Simulation summary

the aqueous cleavage of the Y-O bond of Y(OH)2(H2O)-OY(OH)2(H2O) (a cluster model of Y2O3) by HF2⁻, 3 further explicit waters, etchant at 1 mol/L, a path on which the metal first binds the new group by ωB97M-V/SMD//B3LYP-D4 (remark: this method missed its lab check; includes the metal's uptake of water; the metal may hold too few waters; forms with a further bridge, which can be much lower, were left out) => ΔE$_{el}$(separated reactants → product complex) -199.9 kJ mol⁻¹
reaction of the HF$_2$⁻ anion with Al(OH)$_2$(H$_2$O)–NHAl(OH)$_2$(H$_2$O) (model compound for AlN) that cleaves the Al–N linkage in water, microsolvated by 3 extra waters, 1 mol/L etchant, metal binds the entering ligand first by ωB97M-V/SMD//B3LYP-D4 (remark: this method missed its lab check; includes the metal's uptake of water; the metal may hold too few waters; forms with a further bridge, which can be much lower, were left out) => ΔE$_{el}$(separated reactants → product complex) -191.1 kJ mol⁻¹